Calculated properties

With HSE06, we obtain for one N atom replacing one O atom in amorphous In-Ga-Zn oxide (In:Ga:Zn atomic ratio 4:2:3) (O site, d(In–O) = 2.07, 2.10, 2.17 Å in the defect-free cell) (remark: a learned potential made the glass; not checked against measurements, and a related check on crystals missed; one site in one model) a reaction energy of filling the O vacancy (negative if favourable) (from ½N2, charge 0 when empty and -1 when filled, Fermi level at the conduction band minimum) of 1.57 eV and a reaction energy of filling the O vacancy (negative if favourable) (from ½N2, charge +2 when empty and -1 when filled, Fermi level at the conduction band minimum) of 1.74 eV.
Calculations on nitrogen substituting for oxygen in amorphous indium gallium oxide with In:Ga = 1:1 (O site originally coordinated by two Ga at 1.88 and 1.93 Å and one In at 2.17 Å) with HSE06 (relaxed in HSE06) (remark: a learned potential made the glass; not checked against measurements, and a related check on crystals missed; one site in one model) yield a reaction energy of filling the O vacancy (negative if favourable) (from ½N2, charge 0 when empty and -1 when filled, Fermi level at the conduction band minimum) of 0.27 eV and a reaction energy of filling the O vacancy (negative if favourable) (from ½N2, charge +2 when empty and -1 when filled, Fermi level at the conduction band minimum) of 0.90 eV.